Calculated properties

We ran r2SCAN+rVV10//rev-vdW-DF2 on COH adsorbed on Rh(100) (remark: the same calculation in rev-vdW-DF2 missed its lab check) and found that its E_f [CH4(g)/H2O(g)/H2(g) reference] is 0.79 eV.
When an In atom (with a share of the trapped electrons; neighbours O at 2.20, 2.20, 2.26, 2.27 and 2.42 Å; nearest metal In at 2.84 Å; 3.72 Å from the defect) at interstitial H (charge -1; as a hydroxyl; nearest metals In at 2.5 Å, In at 2.6 Å, In at 2.7 Å, Ga at 2.8 Å and Ga at 3.1 Å) in amorphous In-Ga-O with In:Ga = 2:1 is calculated with LAK on r2SCAN geometries (remark: such values missed their lab check, which had only other elements; a learned potential made the glass; metals trap two of the electrons, and in HSE06 such forms are almost never as stable as charge +1; includes a lasting rearrangement of the glass; the sign means little, as η is near 1), the ¹¹⁵In nuclear quadrupole coupling constant (C_Q) is -221 MHz and the quadrupolar asymmetry parameter ηQ is 0.90.
When Nb on Zr's site next to interstitial H in monoclinic ZrO2 (P21/c) (charge +1, spin 1/2, about C1 symmetry, nucleus: Zr with 7 O at 2.05 to 2.26 Å, 3.54 Å from the atom with the most spin) is calculated with PBEsol on HSE06 geometries (remark: not checked against measurements), the e²qQ/h (⁹¹Zr) is -21.6 MHz.
We ran harmonic transition-state theory on optB88-vdW//rev-vdW-DF2 on SiH3CH3(a) → SiH2CH3(a) + H(a) on Si-terminated t-WSi2(112) predosed to a coverage of 8.0 Cl atoms/nm² (1.24 nm² cell) (remark: the same calculation in rev-vdW-DF2 missed its lab check on clean surfaces' barriers; the surface itself rearranges; the layer rearranges into a lower form than its reference; the layer has a lower arrangement that the search missed; counts from the reactant's rearranged layer; the top may be too high, as its layer is in a higher form than the reactant's; may include a further rebuilding of the surface) and found that its log10 k_fwd (s⁻¹) at 200 °C is -8.8, its log10 k_fwd (s⁻¹) at 300 °C is -5.3 and its log10 k_fwd (s⁻¹) at 400 °C is -2.9.
We ran RPBE-D3//r2SCAN+rVV10 on ClF3 on a-HfO2 with 6.7 F per nm² (coverage 0.84 per nm², intact) (remark: not checked against measurements; partly dissociated, with a bond stretched by over 18%; one small patch, and a learned potential made the glass; the surface is metastable, as it has a lower form; at best metastable, as a reacted form is lower in r2SCAN+rVV10) and found that its adsorption energy (negative if bound) is -0.74 eV.
When the etch step (*Si)3CH + CF3(g) → (*Si)3C• + CHF3(g) (CF3• taking H) on 4H-SiC(000-1) with a monolayer of H (one on each outermost C atom) (0.98 nm² cell) is calculated with transition-state theory on HSE06-D3(BJ)//r2SCAN+rVV10 with a ωB97M-V cluster correction (remark: r2SCAN+rVV10 missed its lab check on barriers; on the hexagonally stacked one of this polytype's two terraces; semilocal DFT tends to lower or remove radicals' barriers), the log10(r/s⁻¹) for barrier crossing per vacant site from the gas at 1 Torr and 25 °C is 1.4, the log10(r/s⁻¹) for barrier crossing per vacant site from the gas at 1 Torr and 250 °C is 1.9, the log10(r/s⁻¹) for barrier crossing per vacant site from the gas at 1 Torr and 600 °C is 2.4, the log10 of the rate constant in s⁻¹ for passage from the adsorbed state through the TS at 25 °C is 9.2 and the log10 of the rate constant in s⁻¹ for passage from the adsorbed state through the TS at 250 °C is 10.5.
We ran r2SCAN+rVV10 on the band of the free N-H stretch of hydrogen-bonded NH2 bonded to Hf and Si (one mode per cell) at the reacting site after the step N-HfCl2(NH2)* + NH3 → N-HfCl(NH2)2* + HCl (earlier: HfCl4 binds at N-H and loses Cl as HCl, then NH3 replaces the grafted group's Cl with NH2, releasing HCl) on β-Si3N4(0001) covered with NH2 (6.0 nm⁻²) and NH (6.0 nm⁻²) (1.5 nm² cell) (remark: the product may have lower forms) and found that its avg. bond length (stretching bonds) is 1.019 Å and its longitudinal interatomic force constant (Cartesian IFC) of the bond is 39.2 eV/Å².
We ran HSE06 on an O vacancy with added NH near the interface of Al2O3 on GaN(0001) (0.8 Å into the amorphous Al2O3 from interface 1, the Ga face, (0001), of GaN against Al2O3) (remark: one site in one model; this method missed its lab check) and found that its isotropic hyperfine coupling constant A_iso of the 14N nucleus with the most spin density, charge state +1 is 26.1 MHz.